rhombohedral ordered Hf0.6Zr0.2Ti0.2N (space group R3m), point defect Se_N (site 2 of 5), site fraction 1/20 by r²SCAN (remark: doubtful) => substitution energy 5.18 eV
rhombohedral Y2Ir3Zn intermetallic (space group R-3m), point defect Mn_Ir, site fraction 1/12 by HSE (remark: doubtful: it includes the strain energy of another functional's geometry) => substitution energy 0.79 eV
B20 PtAl, point defect Cu_Pt, site fraction 1/16 by PET-OMat-S (machine-learned potential) => substitution energy 1.38 eV
tetragonal gallium aluminum antimonide (Ga5Al2Sb7) (space group I-4m2), point defect Ge_Sb (site 4 of 4), site fraction 1/14 by GGA-PBEsol => substitution energy 0.57 eV
tetragonal strontium palladium gold silicide (SrPdAuSi2) (space group I-4m2), point defect Ge_Si, site fraction 1/10 by vdW-DF2 => substitution energy -0.18 eV
rhombohedral magnesium tin indium sulfide (MgSnIn4S8) (space group R3m), point defect Hg_In (6-fold site), site fraction 1/8 by GGA-PBEsol => substitution energy 1.01 eV
NaAg3S2 (space group Fd-3m), Ni substituting for Ag, 1 in 12 by HSE => substitution energy -0.27 eV
orthorhombic barium iridium germanide (Ba3Ir4Ge16) (space group Fmmm), point defect Ca_Ba (18-fold site), site fraction 1/6 by r²SCAN+rVV10 => substitution energy 0.87 eV
triclinic Mn2Pd6Sn intermetallic (space group P-1), point defect Mo_Mn, site fraction 1/8 by GGA-PBEsol => substitution energy 0.49 eV
orthorhombic thorium iridium germanide (ThIr2Ge2) (space group Cmme), point defect Sn_Ge (5-fold site), site fraction 1/12 by r²SCAN+rVV10 => substitution energy 0.88 eV
SiN2 (space group Pa-3), As substituting for Si, 1 in 8 by MACE-MPA-0 (machine-learned potential) => substitution energy 3.95 eV
orthorhombic Hf5IrGa2 intermetallic (space group Fmmm), point defect Sc_Hf (6-fold site), site fraction 1/20 by PET-OMat-S (machine-learned potential) => substitution energy -0.01 eV
rhombohedral titanium molybdenum carbide (TiMoC) (space group R3m), point defect S_C (site 2 of 2), site fraction 1/8 by MS-B86bl => substitution energy 0.92 eV
hexagonal beryllium lanthanum aluminum sulfide (BeLa3AlS7) (space group P6_3), point defect Te_S (site 1 of 3), site fraction 1/28 by GGA-PBEsol => substitution energy 1.70 eV
tetragonal Sr4Zn intermetallic (space group I4/mmm), point defect Li_Zn, site fraction 1/5 by HSE => substitution energy 0.31 eV
orthorhombic La5Ir2Sn intermetallic (space group Fmmm), point defect Al_Sn, site fraction 1/4 by GGA-PBEsol => substitution energy 1.43 eV
monoclinic Y3GeTe2 (space group C2/m), point defect Cl_Te (site 1 of 3), site fraction 1/12 by GGA-PBEsol => substitution energy -0.02 eV
W2TiMoSe8 (space group Cm), Nb substituting for W (site 2 of 2), 1 in 4 by rVV10 => substitution energy -0.96 eV
orthorhombic potassium niobium arsenide (K7NbAs4) (space group Pmn2_1), point defect Ca_K (3-fold site), site fraction 1/14 by r²SCAN+D3(BJ)-ATM (remark: doubtful: it includes the strain energy of another functional's geometry) => substitution energy -0.07 eV
Sn2TiO4 (space group P42/mbc), Ge substituting for Ti, 1 in 4 by HSE (remark: doubtful: it includes the strain energy of another functional's geometry) => substitution energy 4.82 eV
Sr2Ir4SnSb3 (space group C222), P substituting for Sb (5-fold site), 1 in 9 by GGA-PBEsol => substitution energy -0.75 eV
tetragonal hafnium nickel silicide (HfNi2Si2) (space group I4/mmm), point defect Ag_Hf, site fraction 1/5 by GGA-PBEsol => substitution energy 3.63 eV
stannite-type Cu2CdGeTe4, point defect Hg_Cu, site fraction 1/8 by PET-MAD-S 1.6 (machine-learned potential) => substitution energy 0.28 eV
double perovskite Ba2NiOsO6, point defect La_Ba, site fraction 1/8 by HSE (remark: doubtful: it includes the strain energy of another functional's geometry) => substitution energy -3.43 eV
orthorhombic calcium iridium zinc germanide (Ca2Ir4ZnGe3) (space group C222), point defect Ga_Ge (5-fold site), site fraction 1/9 by HSE => substitution energy 0.24 eV
Cs5KBi2 (space group P-6m2), Ba substituting for K, 1 in 4 by MACE-MPA-0 (machine-learned potential) => substitution energy -0.39 eV
A15 V3Pd (space group Pm-3n), point defect Au_Pd, site fraction 1/8 by HSE (remark: doubtful: it includes the strain energy of another functional's geometry) => substitution energy 0.59 eV
stannite Cu2HgSnSe4 (space group I-42m), V substituting for Sn, 1 in 5 by r²SCAN => substitution energy -0.64 eV
monoclinic SrHfP2O8 (space group C2/m), point defect As_P, site fraction 1/6 by r²SCAN => substitution energy 4.12 eV
rhombohedral platinum telluride (PtTe) (space group R-3m), point defect Se_Pt, site fraction 1/14 by HSE (remark: doubtful: it includes the strain energy of another functional's geometry) => substitution energy 1.59 eV
rhombohedral GeSb2Te4 (space group R3m), point defect Se_Ge, site fraction 1/4 by HSE (remark: doubtful: it includes the strain energy of another functional's geometry) => substitution energy 0.76 eV
trigonal CsNa2Bi intermetallic (space group P-3m1), point defect Se_Bi, site fraction 1/8 by optB86b-vdW (remark: doubtful: it includes the strain energy of another functional's geometry) => substitution energy -0.81 eV